First-principles data

crystal, space group, theory, result
GeSbSe, Cmm2, r2SCAN+rVV10, theoretical density 5.17 g/cm³; energy above the lowest-energy combination of other phases 60 meV per atom; cohesive energy of the solid 3.29 eV atom⁻¹
HfSnSe4, P-3m1, HSE06+D3, ΔE_f -0.99 eV atom⁻¹
Pd4Be3Si, R3, r2SCAN, magnetization M 0.00 μB/atom
Ti2CN, R-3m, r2SCAN, cell volume per atom 9.8 A^3/atom